Simulation summary

1. rhombohedral Y<sub>2</sub>CSe (space group R3m, No. 160), for T = 300 K: r2SCAN meta-GGA κ<sub>lat</sub> 9.4 W m⁻¹ K⁻¹, isotopically pure κ<sub>ph</sub> 9.8 W m⁻¹ K⁻¹, lattice thermal conductivity at a grain size of 100 nm 6.6 W m⁻¹ K⁻¹, lattice thermal diffusivity 5.1 mm²/s, constant-volume volumetric heat capacity ρc_v 1.84 MJ/(m³ K), heat-capacity-weighted anharmonic linewidth-to-frequency ratio in percent 1.6
2. trigonal MnAlIrO<sub>6</sub> (space group P-31c, No. 163), for T = 300 K: r2SCAN+U (remark: metallic, and in good metals electrons carry most of the heat; the lattice part leaves out scattering by electrons, so may be too high) a-axis lattice thermal conductivity 11 W m⁻¹ K⁻¹, lattice thermal conductivity along the b axis 11 W m⁻¹ K⁻¹, κ<sub>ph</sub> ∥ c 7.6 W m⁻¹ K⁻¹
3. orthorhombic gadolinium orthoferrite, evaluated at temperature T = 600 K: r2SCAN+U a-axis lattice thermal conductivity 2.8 W m⁻¹ K⁻¹, lattice thermal conductivity along the b axis 3.0 W m⁻¹ K⁻¹, κ<sub>ph</sub> ∥ c 3.1 W m⁻¹ K⁻¹
4. La₃MnInS₇ (lanthanum manganese indium sulfide) (space group P6₃), evaluated at temperature T = 300 K: r2SCAN meta-GGA κ<sub>lat</sub> 1.3 W m⁻¹ K⁻¹, isotopically pure κ<sub>ph</sub> 1.4 W m⁻¹ K⁻¹, lattice thermal conductivity at a grain size of 100 nm 0.97 W m⁻¹ K⁻¹, lattice thermal diffusivity 0.84 mm²/s, constant-volume volumetric heat capacity ρc_v 1.61 MJ/(m³ K), heat-capacity-weighted anharmonic linewidth-to-frequency ratio in percent 3.0